First-principles data

With PBEsol, we obtain for Heusler TiCo₂Al [Fm3̄m] (+1% uniaxial strain parallel to [110]) a cell volume per atom of 12 Å³ per atom.
Calculations on rock-salt indium monoselenide with vdW-DF3-opt2 yield a cell volume per atom of 25 Å³ per atom.
Calculations on GaB₃Sb₂As₂ [Cm] (+1% uniaxial strain parallel to [010]) with PBEsol yield a cell volume per atom of 18 Å³ per atom.
Calculations on ZrMoSi [Fmmm] with vdW-DF3-opt2 yield a cell volume per atom of 16 Å³ per atom.
With r2SCAN, we obtain for Ni₂CuAl [I4̄m2] a cell volume per atom of 11 Å³ per atom.
Calculations on Ti2MoAl3 [Cmmm] with LDA yield a cell volume per atom of 15 Å³ per atom.
With PET-OMat-S (machine-learned potential), we obtain for HfTi3Zn2 [P4mm] a cell volume per atom of 17 Å³ per atom.
Calculations on As₅P₃ [P3m1] (+1% uniaxial strain parallel to [112̄0]) with rVV10 yield a cell volume per atom of 24 Å³ per atom.